Calculated properties

- CaYSc2 (P4mm): r2SCAN 450 nm reflectance 47 %, 550 nm reflectance 55 %, 633 nm reflectance 57 %, 650 nm reflectance 57 %
- Fe2ZnAl3 (P4/mmm): r2SCAN real relative permittivity (n² − k²) at 633 nm 3.2, imaginary part of the dielectric constant at a wavelength of 633 nm 21